Calculated properties

Ni2Pt6Al (space group C2/m)
functional: r²SCAN
net spin moment: 0.29 μB per atom

LiPrO2 (space group P2_1/c)
functional: r²SCAN
single-crystal elastic constant C44: 47.0 GPa
single-crystal elastic constant C55: 62.0 GPa
single-crystal elastic constant C66: 75.3 GPa
single-crystal elastic constant C15: 28.9 GPa
single-crystal elastic constant C25: -10.1 GPa
single-crystal elastic constant C35: -12.9 GPa

Nb3Mn8Ir (space group P3m1)
functional: r²SCAN
Nb 4d PDOS per atom integrated over occupied states: 4.4
occupied Nb 4d band centre relative to E_F: -2.17 eV
Mn 3d PDOS per atom integrated over occupied states: 5.7
occupied Mn 3d band centre relative to E_F: -2.99 eV
Ir 5d PDOS per atom integrated over occupied states: 8.0
occupied Ir 5d band centre relative to E_F: -3.10 eV

FeRuIr2 (space group P4/mmm)
functional: r²SCAN
V_zz at the Fe nucleus: -2.30 ×10²¹ V/m²
electric field gradient asymmetry η at the iron nucleus: 0.00
V_zz at the Ru nucleus: -2.22 ×10²¹ V/m²
electric field gradient asymmetry η at the ruthenium nucleus: 0.00
unsigned quadrupole coupling constant (QCC) of Ru: 24.7 MHz
highest-frequency Ru NQR line: 7.41 MHz

NbPCl10 (space group P-1)
functional: r2SCAN+rVV10
effective mass of holes at 6° to the b-axis: 2.6 m₀
effective mass of holes at 6° to the bc-plane normal: 6.7 m₀
effective mass of holes along c*: 21 m₀

Ba2PoO4 (space group I4/mmm)
functional: r²SCAN
electron band mass: 0.16 m₀

LaVFe11 (space group Imm2)
functional: r²SCAN
avg. Bader vol. (La): 19.6 Å^3
avg. Bader vol. (V): 11.3 Å^3
avg. Bader vol. (Fe): 13.5 Å^3

AuIn5Se8 (space group F-43m)
functional: r2SCAN+rVV10
bulk modulus: 66 GPa